Calculated properties

crystal & space group & case & theory & result \\
\hline
Hf2ZrTiO8 & Pm & - & DFT-PBEsol & unit-cell edge length a 5.506 Å; b lattice parameter 3.273 Å; cell length c 6.376 Å; lattice angle β of the conventional cell 93.90 ° \\
chalcopyrite ZnSiP2 & I-42d & Sb substituting for Zn, 1 in 10 & DFT (r2SCAN) & unit-cell edge length a 5.452 Å; cell length c 10.40 Å; avg. dopant–NN distance (4 neighbors) 2.675 Å; ΔV$_{atom}$/V$_{atom}$ 2.148 % \\
Y4ZnGa3 & Imm2 & - & DFT (r2SCAN) & unit-cell edge length a 4.076 Å; b lattice parameter 4.295 Å; cell length c 21.83 Å; ρ 5.476 g/cc; mean NN distance 2.845 Å; minimum interatomic distance 2.598 Å \\
B2 AlPd & No. 221 & Al-site vanadium, 1/16 substitution & DFT (r2SCAN) & unit-cell edge length a 3.057 Å; avg. dopant–NN distance (8 neighbors) 2.716 Å; ΔV$_{atom}$/V$_{atom}$ 0.516 % \\
tetragonal Ti$_2$Ba$_3$S$_7$ & No. 139 & S-site P (site 3 of 3), 1/14 substitution & DFT (r2SCAN) & unit-cell edge length a 4.801 Å; cell length c 25.38 Å; avg. dopant–NN distance (2 neighbors) 2.372 Å; ΔV$_{atom}$/V$_{atom}$ 0.355 % \\
Y2Pt3CuGa4 & C222 & Lu substituting for Y, 1 in 6 & DFT-PBEsol & unit-cell edge length a 5.747 Å; b lattice parameter 5.762 Å; cell length c 10.69 Å; avg. dopant–NN distance (16 neighbors) 3.238 Å; ΔV$_{atom}$/V$_{atom}$ -0.428 % \\
rhombohedral lanthanum sesquioxide & No. 148 & La-site Sr (site 2 of 3), 1/12 substitution & DFT (r2SCAN) & unit-cell edge length a 6.265 Å; cell length c 16.71 Å; avg. dopant–NN distance (6 neighbors) 2.531 Å; ΔV$_{atom}$/V$_{atom}$ 0.685 % \\
tetragonal BiCu$_2$AgF$_8$ & No. 97 & Cu-site Fe, 1/4 substitution & DFT (r2SCAN) & unit-cell edge length a 5.543 Å; cell length c 10.56 Å; avg. dopant–NN distance (4 neighbors) 1.952 Å; ΔV$_{atom}$/V$_{atom}$ 0.678 % \\
rhombohedral B$_3$N$_2$As & No. 155 & N-site O (site 2 of 2), 6.25% O-doped & r2SCAN+D3(BJ) & unit-cell edge length a 4.398 Å; cell length c 28.37 Å; avg. dopant–NN distance (3 neighbors) 1.459 Å; ΔV$_{atom}$/V$_{atom}$ -0.378 % \\
PdGeS3 & C2/m & Bi substituting for Ge, 1 in 6 & r2SCAN+rVV10 & unit-cell edge length a 14.49 Å; b lattice parameter 3.487 Å; cell length c 9.100 Å; avg. dopant–NN distance (4 neighbors) 2.619 Å; ΔV$_{atom}$/V$_{atom}$ 2.435 % \\
rhombohedral NiBa$_3$O$_4$ & No. 167 & Ni-site Zn, 1/4 substitution & hybrid DFT (HSE06) & unit-cell edge length a 7.852 Å; cell length c 16.62 Å; avg. dopant–NN distance (3 neighbors) 1.878 Å; ΔV$_{atom}$/V$_{atom}$ 0.275 % \\
monoclinic Y$_5$SiSe$_5$ & No. 12 & - & DFT (r2SCAN) & unit-cell edge length a 12.97 Å; b lattice parameter 5.763 Å; cell length c 8.159 Å; ρ 4.977 g/cc; mean NN distance 2.852 Å; lattice angle β of the conventional cell 108.4 ° \\